Simulation summary

r2SCAN meta-GGA run on intermetallic Nb6NiBi2 (No. 189) finished: volume = 19 Å³ per atom
mBEEF run on intermetallic Ta3Os (No. 223) finished: volume = 16 Å³ per atom
HSE06 hybrid DFT run on intermetallic Nb3WMo4 (No. 123) finished: volume = 16 Å³ per atom
DFT (PBEsol) run on ordered ZnSe0.625S0.125Te0.25 (No. 22) finished: volume = 19 Å³ per atom